First-principles data

We ran HSE06 on YSi2 (P6/mmm) ([0001], [1-100] shear strain component = +3.6%) and found that its lowest ω_opt(Γ) (< 0 if imaginary) is 119.8 1/cm.

We ran TM on ZrGe (Cmcm) and found that its mean density of states in a window of roughly ±0.2 eV centred on EF is 0.303 states/eV per atom and its mean Fermi speed is 4.534 10⁵ m/s.

We ran LAK on GaSb6P2As5 (R3m) and found that its mean density of states in a window of roughly ±0.4 eV centred on EF is 0.196 states/eV per atom.

We ran LC-ωPBE on MgSnF6 (Fm-3m) (at 4 GPa) and found that its calculated direct band gap is 13.78 eV.

When Ga2In2As3Sb (P3m1) (-0.8% strain applied along the [1-100] axis) is calculated with PET-OMAD-S (machine-learned potential), the lowest ω_opt(Γ) (< 0 if imaginary) is 28.76 1/cm.

When InLaSi2 (P-3m1) ((11-20) in-plane biaxial strain of -4.5%) is calculated with HSE06 (remark: without LO-TO splitting), the top zone-centre optical mode is 357 1/cm.

When NiNb2 (I4/mcm) is calculated with MACE-MPA-0 (machine-learned potential), the volume is 16.0 Å³ per atom.

When Zn3HgSeTe2S (Pm) is calculated with HSE06, the volume is 26.4 Å³ per atom.